Simulation summary

NiV2O5 (Cmcm) was studied in r2SCAN+U, where its density equals 4.55 g/cm³ and its energy above competing phases equals 44 meV/atom.
HfMn2C2 (P-1) was studied in r2SCAN meta-GGA, where its volume equals 11.3 Å³/atom.